With r²SCAN, we obtain for Co₃Ta [R3̄m] a total magnetic moment per atom of 0.47 μB/atom.

Calculations on CdO₅Ti₂ [Cmcm] with r²SCAN yield a volume per atom of 12.4 Å³/atom.

Calculations on Ca3MgTi2O8 [P21/c] with r²SCAN yield a density of 3.14 g cm⁻³, a decomposition energy ΔEd (compound minus competing phases) of 37 meV per atom and a cohesive energy per atom of 6.17 eV per atom.

Calculations on Mg14Cd7Zn14GeSe34 [Cm] with HSEsol yield a total magnetic moment per atom of 0.00 μB/atom.

Calculations on Ba₂Bi₃Mg₂ [C2/m] with r²SCAN+rVV10 yield a volume per atom of 35.8 Å³/atom.

Calculations on SrSiAs2 [I-42d] with HSE06+D3 yield a calculated min. direct gap of 1.33 eV, a calculated band gap with SOC of 1.26 eV, a density of 4.62 g cm⁻³ and a decomposition energy ΔEd (compound minus competing phases) of 19 meV per atom.

Calculations on ThZrO4 [P2/c] with r²SCAN yield a formation energy of -3.93 eV per atom.

Calculations on Mg3N2 [Ia-3] with DD-r²SCANH yield a DD-r²SCANH direct–fundamental gap difference Eg,dir − Eg of 0.00 eV.

Calculations on TiRu4Ga3 [I4/mmm] with r²SCAN yield a K0 of 230 GPa.

With r²SCAN, we obtain for BaHLuO₂ [P2₁2₁2₁] a volume per atom of 16.0 Å³/atom.

Calculations on Al₄N₃Zr₆ [C2/m] with r²SCAN yield a formation energy of -1.14 eV per atom.

Calculations on LaYTeO6 [P321] with r²SCAN yield a formation energy of -2.77 eV per atom.